DFT results

Compound & System & Method & Remark & Bader charge of C (with the core hole, counting its charge) [e] & Adsorbate's gain of Bader electrons with the core hole (which overstates the charge transfer) \\
\hline
hydroxylated α-Al2O3(0001), with 15.3 bridging OH per nm² & C atom (in a molecule with no bond to the surface; bonded to 2 O and C) of intact adsorbed tBuCOOH, coverage 0.73 per nm² & r2SCAN on r2SCAN+rVV10 geometries & less sure, as electrons probably drifted into a level that the hole pulls down & 0.47 & 0.12 \\